First-principles data

GaN in the flat-layer P6_3/mmc-type hexagonal structure (planarity imposed), with Li on 2.08% and Hf on 4.17% of cation sites, stress-free, one quasi-random Ga45Hf2LiN48 cell by HSE06 on r2SCAN+rVV10 geometries (remark: not checked against measurements) => E − Ewz 414.3 meV per formula unit
zinc-doped BeO, hexagonal BN-like polymorph with planarity enforced, 50% cation-site doping, stress-free, one quasi-random Be24Zn24O48 cell by HSE06 on r2SCAN+rVV10 geometries (remark: not checked against measurements) => E − Ewz 230.9 meV per formula unit
AlN in the flat-layer P6_3/mmc-type hexagonal structure (planarity imposed), with In on 16.7% and Y on 16.7% of cation sites, stress-free, one quasi-random Al32In8Y8N48 cell by PBEsol (remark: not checked against measurements) => E − Ewz 221.0 meV per formula unit
zinc blende ZnO with Na on 4.17% of the cation sites and Ga on 4.17% of the cation sites, stress-free, one quasi-random Zn44Na2Ga2O48 cell by LDA (remark: not checked against measurements) => E − Ewz 23.6 meV per formula unit
zinc blende AlN with Ga on 4.17% of the cation sites and La on 4.17% of the cation sites, stress-free, one quasi-random Al44Ga2La2N48 cell by PBEsol (remark: not checked against measurements) => E − Ewz 41.4 meV per formula unit
layered hexagonal (held flat) ZnS, stress-free by HSE06 on r2SCAN+rVV10 geometries (remark: not checked against measurements) => E − Ewz 335.1 meV per formula unit
zinc blende Al0.67Sc0.33N with As on 4.17% of the anion sites, stress-free, one quasi-random Al32Sc16N46As2 cell by PBEsol (remark: not checked against measurements) => E − Ewz 99.1 meV per formula unit